Simulation summary

Crystal & Case & Theory & Remark & Result \\
\hline
P42/nmc-phase ZrO$_{2}$ with 6.25% Ge on the cation sublattice, dopants filling neighbouring cation planes one by one, the planes normal to the b axis of the polar phase & unstrained Zr$_{30}$Ge$_{2}$O$_{64}$ supercell & DFT-PBEsol & the same calculation in r2SCAN+rVV10 missed its lab check & mean static relative permittivity at constant strain 37.1; lowest principal static dielectric constant at constant strain 22.4; intermediate principal static dielectric constant at constant strain 42.1; largest principal static dielectric constant at fixed strain 46.8 \\
amorphous In-Ga-Zn oxide (In:Ga:Zn = 2:1:2) & In atom (bonded to 5 O at 2.05 to 2.17 Å), defect-free, quenched sample 3 & r²SCAN with semicore states & such values missed their lab check, which had only other elements; a learned potential made the glass; the sign means little, as η is near 1 & indium-115 quadrupolar coupling C_Q -136 MHz \\
oxygen vacancy after Cl addition in the near-interface region of Al$_{2}$O$_{3}$ (amorphous) on In$_{2}$O$_{3}$(001) (bixbyite) & 4.7 Å from interface 1, on the bixbyite In$_{2}$O$_{3}$ side & DFT-HSE06 & one site in one model; not checked against measurements & passivation energy (negative if exothermic) referenced to molecular Cl$_{2}$, for E$_{F}$ at mid-gap in bixbyite In$_{2}$O$_{3}$ -0.02 eV; passivation reaction energy (negative if exothermic) from HCl, releasing 1/2 H2 (Fermi level at mid-gap of bixbyite In2O3) 0.96 eV \\
the reaction CH3C(CH)CH2* → CH3C(CH)CH* + H* on Mo(110) & - & harmonic transition-state theory on r²SCAN+rVV10//rev-vdW-DF2 & the same calculation in rev-vdW-DF2 missed its lab check on barriers & log10 of the forward rate constant in s⁻¹ at 200 °C 10.2; log10 of the forward rate constant in s⁻¹ at 300 °C 10.8; log10 of the forward rate constant in s⁻¹ at 400 °C 11.2; lg(k$_{rev}$/s⁻¹) at 300 °C, site-normalised, unit coverages 4.9 \\
In-Ga-Zn oxide (amorphous, 5:1:3 metal atomic ratio) & Zn atom (bonded to 4 O; 3.64 Å from the defect) at interstitial H (charge -1; as H on metal; nearest metals Zn at 1.7 Å, In at 2.0 Å, In at 3.0 Å, Zn at 3.1 Å and In at 3.5 Å) & HSE06 on r²SCAN geometries & such values missed their lab check; a learned potential made the glass; usually not the lowest form at this charge & nuclear quadrupole coupling constant C_Q of ⁶⁷Zn 28.0 MHz \\
a-InGaZnO$_{4}$ & O atom (neighbours Zn at 1.91 Å (which has 4 O), Zn at 1.96 Å (5 O), Zn at 1.99 Å (5 O), Zn at 2.07 Å (4 O)), sample 6, generated by quenching, no defect introduced, smeared by 1 eV, energy axis anchored to the peak position measured for ZnO & r²SCAN with a full core hole & such values missed their lab check; a learned potential made the glass & rising-edge energy at 0.25 Mb in the O K-edge absorption spectrum 532.01 eV; centroid energy of the O K-edge absorption spectrum between 528 and 548 eV 538.70 eV; O K-edge XAS peak position (1st of 3 peaks) 535.1 eV; energy position of oxygen K-edge XANES peak 2 of 3 540.2 eV; energy position of peak 3 of 3 in the O K-edge absorption spectrum 542.3 eV \\
one Fe atom on unsupported monolayer h-BN with one missing B atom & - & HSE06+rVV10 on r²SCAN+rVV10 geometries & the same calculation in r2SCAN+rVV10 missed its lab check & E$_{ads}$ at the most favorable site, referenced to the isolated atom, positive for binding 8.46 eV; energy at the top of the pass-through barrier, relative to the atom far from the sheet -7.51 eV; most favourable site energy, adatom on the perfect sheet taken as zero -8.47 eV; energy difference between the penetration transition state and an adatom on the pristine sheet, positive if the transition state is higher -7.52 eV \\
Si & substitutional platinum impurity (Pt$_{Si}$), charge -1, spin 1/2, about C1 symmetry, nucleus: Pt with 4 Si at 2.31 to 2.34 Å, part of the defect and with the most spin & DD-PBE0 on HSE06 geometries & not the lowest state that a search found; the ground state is unsure & net spin within the atom's Voronoi cell 0.212 electrons \\
one In atom on free-standing graphene with a divacancy whose 4 rim atoms are alternately substituted by N and O & adsorbed state, 70-atom supercell of the sheet & r²SCAN+rVV10 & - & WF, atom side 3.85 eV \\
2H-MoSe$_{2}$ (P63/mmc) with a substitutional Ta_Mo density of 3.2×10²⁰ cm⁻³ (2% of the Mo sublattice) & bulk layered material, ordered neutral dopants, lattice constants fixed at pristine r2SCAN+rVV10 values, SOC neglected & r²SCAN on r²SCAN+rVV10 geometries & not checked against measurements & relative band velocity at E$_{F}$ (doped/undoped, with the dopant-array band-folding correction) 0.96; spectral weight of the unfolded band at the Fermi surface 82 %; Ta character of the band at the Fermi surface 3.8 %; projected weight of the undoped band on the atom to be replaced, at the Fermi surface 1.4 % \\
clean tungsten (110) surface & tetrakis(dimethylamido)hafnium adsorbed on a full inhibitor layer of chlorotrimethylsilane (bound by SiMe3Cl → SiC3H9* + Cl*; 2.0 per nm²), less one molecule per cell,, surface cell area 1.48 nm² & r²SCAN+rVV10 & not checked against measurements; the inhibitors move aside, over an unknown barrier & molecular ΔE$_{ads}$ (negative for binding) -2.42 eV \\
gaseous BrF & name: bromine monofluoride & ωB97M-V without VV10//ωB97X-D3(BJ) & - & μ$_{tot}$ 1.44 D \\